NTiZr2 [R-3m, no. 166] by r2SCAN meta-GGA -> ΔHf -0.92 eV atom⁻¹
ordered Hf0.5Zr0.5N [R-3m, no. 166], (10-14)-oriented surface by RPBE (remark: on (10−14), with the saddle 0.10 eV below the gas) -> RPBE activation energy for H2O dissociation from the gas phase 0.00 eV
CHfNb3 [Pnma, no. 62] by r2SCAN meta-GGA -> magnetic moment 0.00 μB/atom
α-manganese molybdate [C2/m, no. 12] by r²SCAN+U -> calculated density 4.14 g/cm3, energy relative to competing phases 18 meV per atom [expt.: density = 4.05 g/cm³ (monoclinic, 298 K)]
NaCl-type lanthanum monosulfide by DFT (PBEsol) -> ΔHf -2.24 eV atom⁻¹ [expt.: formation enthalpy = -456 kJ/mol (298 K)]
Os5Ta16W11 [Im-3m, no. 229] by r2SCAN meta-GGA -> V/N 16.5 Å^3/atom
BaBe2N2 [I4/mcm, no. 140] by r2SCAN meta-GGA -> magnetic moment 0.00 μB/atom
Mn6N5 [C2/m] by r2SCAN meta-GGA -> largest atomic magnetic moment 3.32 μ_B, magnetic polarization J 0.00 T, Fermi-level spin polarization magnitude 0.00 %, ferromagnetic stabilization energy relative to the lowest competing magnetic order -214 meV per magnetic atom
Na3Te4U [P2/c, no. 13] by r2SCAN meta-GGA -> K0 23 GPa
BaPd3Sb [Imma, no. 74], (011)-oriented surface by r²SCAN+rVV10 -> E_vac − EF 3.82 eV
PdSe2Sn [C2/m, no. 12], (001)-oriented surface by r²SCAN+rVV10 -> E_vac − EF 4.27 eV
NbSi [Pnma, no. 62] by r2SCAN meta-GGA -> shear modulus G 103 GPa, Young modulus 262 GPa
Bi3SbSe6 [R-3m] by r²SCAN+rVV10 -> shear modulus G 21 GPa, Young modulus 52 GPa
CoMn [Pm-3m, no. 221] by r²SCAN, Reuss's bound at 300 K -> bulk modulus (Reuss bound) at 300 K calculated with r²SCAN 193.6 GPa
Hf2MoPd [P4/mmm], (001) surface by r2SCAN meta-GGA -> E_ads(H) from r2SCAN -0.74 eV, E_ads(S) from r2SCAN -4.12 eV, r2SCAN-calculated ΔΔE_ads(H − S) 3.37 eV
As7C8SnTa16 [P-6m2, no. 187] by r2SCAN meta-GGA -> V/N 14.4 Å^3/atom